{"compound": "CdAlSbS", "space_group": "Pmn21", "method": "DD-RSH-CAM with spin-orbit coupling", "theoretical bandgap difference (lowest direct − fundamental, DD-RSH-CAM) [eV]": 0.00}
{"compound": "NaGaO2", "space_group": "Pna21", "method": "strained cells' stresses (r2SCAN)", "longitudinal elastic modulus (AMSET input) [GPa]": 128}
{"compound": "CoNi2B", "space_group": "Pnma", "method": "r2SCAN", "cell volume per atom [Å³/atom]": 9.2}
{"compound": "YAlGeO5", "space_group": "Pbam", "method": "r2SCAN with independent particles and HSE06's gap, where absorption reaches 1 per μm", "remark": "by direct transitions alone, 0.12 eV above the indirect gap", "threshold energy hν for an absorption coefficient of 1 per micron [eV]": 6.19}
{"compound": "ZrMoN2", "space_group": "P63/mmc", "method": "r2SCAN", "shear modulus of elasticity [GPa]": 126, "Young's modulus [GPa]": 330}
{"compound": "beta-NaFeO2-type LiInS2", "method": "AMSET without the carriers' screening of phonons (r2SCAN's bands fitted to HSE06's, with spin-orbit coupling)", "μ_e (AMSET, 600 K) [cm² V⁻¹ s⁻¹]": 28, "AMSET power factor at 600 K and optimal electron doping [μW/(cm K²)]": 2.7, "Seebeck coefficient calculated with AMSET at 600 K and an electron concentration of 10¹⁹ cm⁻³ [μV/K]": -244, "peak n-type ZT at 600 K with an assumed lattice thermal conductivity": 0.14, "electron drift mobility along the second-best axis at T = 600 K from AMSET [cm² V⁻¹ s⁻¹]": 28, "1/τ_POP (electrons, pure crystal, 600 K) [per ps]": 165.7}
{"compound": "Ga2GeTe", "space_group": "I-42d", "method": "HSE06", "cell volume per atom [Å³/atom]": 26.8}
{"compound": "CuFeO3", "space_group": "R-3", "method": "r2SCANh", "theoretical lowest direct bandgap [eV]": 1.52, "ρ [g/cm3]": 5.78, "signed distance to the hull of all other phases (positive above) [meV per atom]": 68}
{"compound": "ThCo2Ni3", "space_group": "Cmmm", "method": "r2SCAN, at 300 K with vibrations", "vibrationally corrected r²SCAN volume at 300 K [Å³/atom]": 14.11}
{"compound": "CuAl3As2Se2", "space_group": "P-4m2", "method": "Boltzmann equation in the hybrid HSE06", "off-diagonal share of the lattice thermal conductivity at 300 K in an HSE06 BTE calculation [%]": 0.86, "max/min LTC anisotropy at 300 K (DFT-HSE06 + BTE)": 2.21, "smallest principal value of the HSE06 BTE lattice thermal conductivity tensor at 300 K [W/(m·K)]": 5.21, "HSE06-BTE average phonon linewidth normalized by frequency at 300 K [%]": 1.16, "average κ_L at 300 K (HSE06, BTE) [W/(m·K)]": 9.42, "directionally averaged HSE06 κ_L at 300 K with 20 nm grains [W/(m·K)]": 2.64}
{"compound": "ordered CdTe0.5Se0.5", "space_group": "P-4m2", "method": "HSE06", "theoretical lowest direct bandgap [eV]": 1.35}
{"compound": "ZnMo8O10", "space_group": "I41md", "method": "HSE06", "remark": "k-mesh untested; metallic, and in good metals electrons carry most of the heat; the lattice part leaves out scattering by electrons, so may be too high", "a-axis lattice thermal conductivity at 300 K (BTE, HSE06) [W/(m·K)]": 12.61, "lattice thermal conductivity κ_b at 300 K from HSE06 BTE calculations [W/(m·K)]": 12.61, "c-axis κ_l at T = 300 K obtained by solving the BTE at the HSE06 level [W/(m·K)]": 12.87, "Tr(κ_L)/3 of the isotope-pure crystal at 300 K from the phonon Boltzmann equation with HSE06 [W/(m·K)]": 13.07, "κ_ph at 300 K along the most thermally conductive direction, from the BTE at the HSE06 level [W/(m·K)]": 12.87}
{"compound": "Cr3GaC2", "space_group": "P63/mmc", "method": "PBEsol", "heat of formation [eV per atom]": -0.12}
{"compound": "Zn4Ta2O9", "space_group": "P-3c1", "method": "r2SCAN", "heat of formation [eV per atom]": -2.30}
{"compound": "Cu(ClO3)2", "space_group": "P21", "method": "r2SCAN+U", "ρ [g/cm3]": 3.05, "signed distance to the hull of all other phases (positive above) [meV per atom]": 109}
{"compound": "Ca(N3)2", "space_group": "Fddd", "method": "r2SCAN+rVV10", "largest longitudinal-mode acousto-optic figure of merit [10⁻¹⁵ s³/kg]": 9.32, "Brillouin figure (n⁷p²/ρv)_max [10⁻⁹ m² s/kg]": 732, "pressure dependence of the mean index of refraction d⟨n⟩/dP [10⁻³ per GPa]": 10.57, "max. stress optical coefficient (SOC) [per TPa]": 18.04}
{"compound": "DyInO3", "space_group": "P63cm", "method": "HSE06", "remark": "4f levels left out", "theoretical VBM–CBM gap [eV]": 3.54}
{"compound": "jeppeite (K2Ti6O13)", "space_group": "C2/m", "method": "the Bethe-Salpeter equation (on r2SCAN's bands, from G0W0's gap)", "theoretical E_opt (lowest bright exciton, QP gap from G0W0) [eV]": 4.03}
{"compound": "ordered AgAlTe0.5S1.5", "space_group": "C2", "method": "r2SCAN", "ρ [g/cm3]": 4.40, "signed distance to the hull of all other phases (positive above) [meV per atom]": 50, "cohesive energy E_c [eV per atom]": 3.77}
{"compound": "Zn5Al2S8", "space_group": "I-4m2", "method": "HSE06", "theoretical lowest direct bandgap [eV]": 3.63}
{"compound": "Sc2O", "space_group": "P-3m1", "system": "(01-12) slab", "method": "r2SCAN", "electron work function [eV]": 3.22}
{"compound": "Cu5SnO4(BO3)2", "space_group": "P21/c", "method": "r2SCAN+U", "remark": "the magnetic order is undecided", "total magnetic moment per atom [μB per atom]": 0.06}
{"compound": "Y4Ge2N", "space_group": "I4/mmm", "method": "r2SCAN, from the optical spectrum", "conduction-electron plasma energy [eV]": 2.59}
{"compound": "Fe5Ni2", "space_group": "I4/mmm", "method": "r2SCAN", "cell volume per atom [Å³/atom]": 11.5}
{"compound": "Cs3Cr2Br9", "space_group": "P63/mmc", "method": "r2SCAN with the gap of HSE06, with independent particles", "film extinction coefficient at 248 nm": 0.64, "film refractive index at 248 nm": 2.23}
{"compound": "V2MoO8", "space_group": "Cmm2", "method": "r2SCAN+rVV10, without spin-orbit coupling, over all directions", "effective mass of electrons [m_0]": 1.26}
{"compound": "Ti3GeO8", "space_group": "P2/m", "method": "HSE06", "theoretical lowest direct bandgap [eV]": 3.19}
{"compound": "YRe2SiC", "space_group": "Pnma", "method": "PBEsol", "K_0 [GPa]": 218}
{"compound": "In3Se2S2", "space_group": "C2/m", "system": "start: PBEsol", "method": "G0W0 from PBEsol", "electron lifetime at 2 eV (G0W0 on PBEsol) [fs]": 5.1, "hot-electron inelastic scattering length at 2 eV by G0W0 starting from PBEsol [nm]": 2.0, "inelastic lifetime τ of 2 eV holes from PBEsol-based G0W0 [fs]": 9.5, "hole IMFP at 2 eV from PBEsol-based G0W0 [nm]": 3.6, "hot-electron inelastic scattering length at 5 eV by G0W0 starting from PBEsol [nm]": 1.1}
{"compound": "Ba2Cu2ThS5", "space_group": "C2/m", "method": "r2SCAN+rVV10", "a-axis lattice thermal conductivity at 300 K (r2SCAN, phonon BTE) [W/(m·K)]": 1.89, "b-axis lattice thermal conductivity at 300 K from the Boltzmann transport equation with r2SCAN [W/(m·K)]": 3.00, "c-axis lattice thermal conductivity at 300 K from the Boltzmann transport equation with r2SCAN [W/(m·K)]": 2.13, "MFP below which phonons contribute 50% of κ_lat at 300 K (r²SCAN, BTE) [nm]": 29.2, "direction-averaged phonon thermal conductivity of the isotopically pure crystal at 300 K from the Boltzmann transport equation with r2SCAN [W/(m·K)]": 2.33, "four-phonon scattering fraction for heat-carrying modes at 300 K from the Boltzmann transport equation with r2SCAN [%]": 11.0}
{"compound": "Sc3Sb2Se", "space_group": "Immm", "method": "r2SCAN, for the best-conducting or the mean polarisation", "remark": "above a zero of ε1 at 0.93 eV that is too damped to count", "ħω_p of the lowest plasmon (most conductive polarisation or polarisation average) [eV]": 16.60}
{"compound": "Zr4Pd2O", "space_group": "Fd-3m", "method": "PBEsol", "K_0 [GPa]": 163}